a (001)-oriented LaSe2 surface in P21/c (t_film = 16.8 Å) was studied in DFT-PBEsol, where its E_vac − E_VBM equals 4.62 eV.
The point defect Ti_Si in CsCl-type RuSi in Pm-3m (1 of 16 replaced) was studied in r2SCAN+SOC, where its density of states N(E) averaged over approximately EF ± 0.4 eV equals 0.149 states/eV per atom.
a (11-20)-oriented ordered Mg0.4Cd0.6S surface in R-3m (t_film = 5.6 Å) was studied in PBEsol+D3(BJ) (remark: doubtful: it includes the strain energy of another functional's geometry), where its surface energy per unit area equals 1.34 J/m².
The point defect S_i× in HfZrSSe3 in P-3m1 (48-atom supercell) was studied in DD-PBE0, where its calculated largest spacing between adjacent energy levels near the Fermi level equals 0.831 eV and its calculated E_LUMO − E_HOMO equals 0.831 eV.